Formula, System, Functional, Remark, Bader charge of the Hf atom [e], Total Bader charge of the ligands [e], Outward displacement of the Hf atom [Å], Length of the Hf atom's shortest bond to the surface [Å], Number of the Hf atom's remaining bonds to the surface
surface-chlorinated monoclinic HfO₂(1̄11) (Cl coverage: 9.2 atoms/nm²), "top Hf atom (originally bonded to 4 O and 3 Cl) carrying 2 acac (the surface has 2 Cl fewer), surface unit cell of 1.31 nm²", r2SCAN+rVV10, includes the strain of a crowded layer, 2.71, -1.21, 2.74, 2.09, 3
F-terminated m-HfO₂(1̄11) (18.3 F nm⁻²), "top Hf atom (originally bonded to already come out onto the surface, 6.3 Å from its site, and has 6 F) carrying 1 PMe3, 1.31 nm² cell of a rebuilt version of the surface", r2SCAN+rVV10, "a state may be metastable; the surface has many rebuilt forms, and lower ones may exist; the surface is metastable, as it has a lower form", 2.77, 0.26, -0.14, 2.07, 3